[r²SCAN+D3(BJ)] xenon [Im-3m], at 2 GPa: volume = 47.6 Å³ per atom
[PBEsol+DMFT] Mn3Sn [P63/mmc], at 4 GPa: largest lasting moment of a d shell in the paramagnet = 1.923 μB, largest instantaneous moment of a d shell = 2.626 μB
[DSH] Mg2AgAlTe4 [I-42m]: calculated smallest direct gap = 2.959 eV
[GGA-PBEsol] Ta2MoSi2C5 [P3m1], P3m1 order with 0% unlike pairs: density of states within about 0.4 eV of the Fermi level = 0.367 states/eV per atom, energy relative to the P3m1 order with 43% unlike pairs = -93.24 meV/atom